carbon on the oxygen site with added hydrogen near the interface of a-HfO2 on a-InGaZnO4, 1.0 Å into the amorphous InGaZnO4 from interface 2
functional: TASK
remark: one site in one model; one charge is only metastable; the glass itself may hold the carrier; the same calculation in HSE06 missed its lab check
transition level above valence band of amorphous InGaZnO4 (+1/0): 3.08 eV

near-interface O vacancy with 2 N substituting for 2 adjacent O in model 2 of a-SiO2 on a-InGaZnO4, 6.6 Å into the amorphous InGaZnO4 from interface 1
functional: HSE06
remark: one site in one model; the glass itself may hold the carrier; involves a charge at which two N have bonded as N2 or its anion; the defect moves or rebonds away from this site; includes a wider rearrangement of the stack; an unsure charge correction; this method missed its lab check
transition level above valence band of amorphous InGaZnO4 (+6/+2): 2.50 eV

interstitial oxygen near the interface between amorphous Al2O3 and the underlying amorphous InGaZnO4, 5.0 Å into the amorphous Al2O3 from interface 2, bonded to 1 O at charge +2, bonded to 3 Al at charge -2
functional: TASK
remark: one site in one model; a metastable level in HSE06; the glass itself may hold the carrier; not converged with the cell's size; its depth differs with its charge; the same calculation in HSE06 missed its lab check
transition level above valence band of amorphous InGaZnO4 (+2/+1): 0.22 eV